## Pb:ZrO2 in the antipolar Pbca phase, 6.25 cation% Pb, with compensating V_O on 3.12% of O sites, cell and ions relaxed to zero stress, single Zr30Pb2O62 SQS cell
r2SCAN+rVV10 results
remark: not checked against measurements
shortest edge of the pseudocubic cell: 5.016 Å
middle edge of the pseudocubic cell: 5.125 Å
longest edge of the pseudocubic cell: 5.287 Å

## PH3 adsorbed on fluorinated monoclinic HfO2(001), with 7.6 bridging F per nm², coverage 0.95 per nm², intact
rev-vdW-DF2//r2SCAN+rVV10 results
remark: not checked against measurements; one of several forms of this termination; the surface is metastable, as it has a lower form
adsorption energy (negative if bound): -0.76 eV

## the 180° domain wall on (100) in tetragonal BaTiO3, at -0.5% biaxial strain across the polar axis
DFT (r2SCAN) results
remark: not checked against measurements; the domains themselves are metastable; the step's two ends differ
barrier for the whole wall to move one step: 61.2 mJ/m²

## a-InGaZnO4 obtained at a quenching rate of 270 K ps⁻¹, Ga atom (bonded to 4 O; 3.46 Å from the defect) at an O vacancy holding one H (charge -1; as H on metal; the missing O was bonded to 2 In and 1 Ga; nearest metals Ga at 1.6 Å, In at 2.1 Å, In at 2.7 Å, Ga at 3.5 Å and Ga at 3.6 Å)
LAK on r2SCAN geometries results
remark: such values missed their lab check; a learned potential made the glass; it may ionize in a larger cell; metals trap two of the electrons, and in HSE06 such forms are almost never as stable as charge +1
quadrupole coupling C_Q of ⁷¹Ga: 12.9 MHz

## F-covered Rh(111) (9.1 F atoms per nm² on the terrace), etch step *RhF3 + *F → RhF4(g) (the Rh is an adatom, and takes F from the terrace), 0.99 nm² surface cell
RPBE//r2SCAN+rVV10 results
remark: not checked against measurements; its electronic state is in doubt; r2SCAN+rVV10's magnetism here may be an artefact; the open-shell product is less sure
overall barrier (largest rise from any state to a later one, desorption included): 0.52 eV

## gas-phase reaction CH3C(CH3)C(CH3)CH3 → CH3C(CH2)C(CH3)CH3 + H
a collision-limit estimate on ωB97M(2)//PBE0-D3(BJ) with Lindemann falloff results
remark: not checked against measurements
log10 of an upper bound on the rate constant in s⁻¹ (300 °C, in 100 Pa of N2): -15.7

## gas-phase dissociation SnMe3Et → SnMe3 + C2H5
ωB97M-V//ωB97X-D3(BJ) results
remark: not checked against measurements
bond dissociation energy at 0 K: 2.79 eV

## monoclinic (P21/c) Hf0.5Zr0.5O2 with W on 12.5% of the cation sites and compensating vacancies on 6.25% of the cation sites, stress-free, one quasi-random Zr14Hf12W4O64 cell
DFT (r2SCAN) results
mean static permittivity (at fixed strain): 19.5
lowest principal static permittivity (at fixed strain): 16.8
middle principal static permittivity (at fixed strain): 20.4
highest principal static permittivity (at fixed strain): 21.2

## an O vacancy with added H near the interface of amorphous Al2O3 on amorphous In3GaZn2O8, 6.7 Å into the amorphous In3GaZn2O8 from interface 2
hybrid DFT (HSE06) results
remark: one site in one model; the defect moves or rebonds away from this site; a lower structure may be missing; the passivant doesn't stay bonded at the defect; includes a wider rearrangement of the stack; not checked against measurements
passivation reaction energy (negative if exothermic) exchanging atoms with H2 molecules (Fermi level at mid-gap of amorphous In3GaZn2O8): -1.50 eV

## a single Mo adatom on W(110) with Sn in a quarter of its top layer
transition-state theory on r2SCAN+rVV10 results
remark: not checked against measurements; the added element's arrangement is assumed; the prefactor is assumed, and may be tenfold off
rate per path of exchange with a surface atom (25 °C): 2.5e-22 s⁻¹
rate per path of exchange with a surface atom (100 °C): 1.8e-15 s⁻¹
rate per path of exchange with a surface atom (250 °C): 1.3e-07 s⁻¹
rate per path of exchange with a surface atom (400 °C): 0.0028 s⁻¹

## individual Mo atom on a free-standing 1H-MoSe2 monolayer in which O occupies one Se site of the upper Se plane
RPBE on r2SCAN+rVV10 geometries results
remark: not checked against measurements; assumes that the spin changes freely
barrier to pass through the sheet from its deepest site: 1.84 eV

## gaseous CoBr2, name: cobalt dibromide
CCSD(T)//ωB97X-D3(BJ) results
remark: not checked against measurements
vertical ionization energy: 10.22 eV
vertical electron affinity: 2.59 eV
adiabatic electron affinity: 2.62 eV
anion vertical detachment energy: 2.73 eV

## reaction O2* → 2 O* on Ru(0001) precovered with 1.3 chd per nm², 1.59 nm² cell, chd: 1,3-cyclohexadiene
harmonic transition-state theory on r2SCAN+rVV10//rev-vdW-DF2 results
remark: the same calculation in rev-vdW-DF2 missed its lab check on clean surfaces' barriers; an adsorbed state may be short-lived; the search may have missed a lower arrangement of the layer; the saddle is mainly another motion than the bond's breaking
log10 of the forward rate constant in s⁻¹ (200 °C): 12.6
log10 of the forward rate constant in s⁻¹ (300 °C): 12.6
log10 of the forward rate constant in s⁻¹ (400 °C): 12.6

## the gas-phase dissociative ionization e⁻ + GeFCl → GeCl⁺ + F + 2 e⁻
ωB97M-V//ωB97X-D3(BJ) results
remark: not checked against measurements
thermochemical threshold energy at 0 K: 12.75 eV

## a-Si3N4 surface bearing 4.3 NH2 groups and 4.3 NH groups per nm², bis(ethylbenzene)molybdenum adsorbed on a full inhibitor layer of acetic acid (bound by AcOH + NH2* → C2H3O2* + NH3; 4.3 per nm²), less one molecule per cell,, 1.16 nm² supercell
r2SCAN+rVV10 results
remark: not checked against measurements; one patch of a glass that a learned potential made; the slab has a lower form
molecular adsorption energy (negative if bound): -1.07 eV

## the gas-phase reaction GeHI3 → GeHI2 + I
ωB97M(2)//PBE0-D3(BJ) results
bond dissociation enthalpy at 298 K: 249.1 kJ/mol